{"formula": "Sr2SnPbH12 (strontium tin lead hydride)", "sg": "R-3, rhombohedral", "xc": "r²SCAN-L", "formation energy [eV per atom]": 0.03}
{"formula": "intermetallic Nb2MnPd", "sg": "P4/mmm, tetragonal", "xc": "HSE03", "density of states within about 0.2 eV of the Fermi level [states/eV per atom]": 0.348, "mean Fermi velocity [10⁵ m/s]": 5.493}
{"formula": "yttrium fluoride (YF3)", "sg": "P-3c1, trigonal", "case": "(0001)-oriented surface, 6.9 Å film", "xc": "HISS+SOC", "ionization energy [eV]": 11.22}
{"formula": "NaSeAsS", "sg": "Cc, monoclinic", "case": "v_{As}^0, 32-atom cell", "xc": "hybrid DFT (HSE06)", "calculated widest gap near the Fermi level [eV]": 0.988, "calculated gap between filled and empty levels [eV]": 0.988, "net spin moment of the cell [μB]": 1, "largest spin moment on one atom [μB]": 0.279}
{"formula": "Ti3AuH3 (titanium gold hydride)", "sg": "Pm-3n, cubic", "case": "v_{Au}^0, 28-atom cell", "xc": "vdW-DF", "density of states within about 0.4 eV of the Fermi level [states/eV per atom]": 0.724}
{"formula": "WRh2", "sg": "Fmmm", "xc": "DFT (PBEsol)", "remark": "doubtful: it relaxed to a cell whose proportions differ from the given one's by over 8%", "density of states within about 0.4 eV of the Fermi level [states/eV per atom]": 0.798}
{"formula": "intermetallic CuAl4", "sg": "R-3m, rhombohedral", "case": "(10-11)-oriented surface, 4.9 Å film", "xc": "DFT (r2SCAN)", "mean distance to the nearest neighbour [Å]": 2.474, "distance between the film's outermost nuclei [Å]": 2.914, "shortest distance between two atoms [Å]": 2.416}
{"formula": "ScPd14Ag", "sg": "P4/mmm", "xc": "MGGAC", "density of states within about 0.4 eV of the Fermi level [states/eV per atom]": 1.105}